Calculated properties

Cu4KAs2 (space group R-3m); r²SCAN+rVV10; mass per unit volume: 6.01 g/cm³; decomposition energy ΔEd (compound minus competing phases): -15 meV per atom; E_coh per atom: 3.59 eV per atom; N(EF): 0.28 per eV per atom
Li2B4O7 (space group I41cd); r2SCAN; mass per unit volume: 2.41 g/cm³; decomposition energy ΔEd (compound minus competing phases): 1 meV per atom; E_coh per atom: 6.27 eV per atom [experiment: density = 2.45 g/cm³ (single crystal)]
Li2Ca3Zn2As4 (space group P-3m1); r²SCAN+rVV10; mass per unit volume: 4.17 g/cm³; decomposition energy ΔEd (compound minus competing phases): 26 meV per atom; E_coh per atom: 3.33 eV per atom
BaH2 (space group P42/mnm); r2SCAN; mass per unit volume: 3.06 g/cm³; decomposition energy ΔEd (compound minus competing phases): 180 meV per atom; E_coh per atom: 2.69 eV per atom [experiment: BaH2 (orthorhombic, Pnma): density = 4.16 g/cm³ (298 K)]
HgO (space group P63/mmc); r²SCAN+rVV10; mass per unit volume: 12.52 g/cm³; decomposition energy ΔEd (compound minus competing phases): 220 meV per atom; E_coh per atom: 2.02 eV per atom; N(EF): 0.24 per eV per atom [experiment: HgO (Pnma): density = 11.14 g/cm³ (293 K, red form), cohesive energy = 401.32 kJ/mol (enthalpy of atomisation at 298.15 K)]
O (space group Aea2); r²SCAN+D4; mass per unit volume: 1.80 g/cm³; decomposition energy ΔEd (compound minus competing phases): 596 meV per atom [experiment: O2 (γ, cubic, Pm-3n): density = 1.32 g/cm³ (48 K, X-ray)]
NiAsP (space group Pmn21); r2SCAN; mass per unit volume: 6.08 g/cm³; decomposition energy ΔEd (compound minus competing phases): 21 meV per atom; E_coh per atom: 3.97 eV per atom; N(EF): 0.32 per eV per atom
UO2F2 (space group R-3m); r²SCAN+rVV10; mass per unit volume: 6.67 g/cm³; decomposition energy ΔEd (compound minus competing phases): -97 meV per atom; E_coh per atom: 6.16 eV per atom [experiment: density = 6.37 g/cm³ (computed from X-ray data)]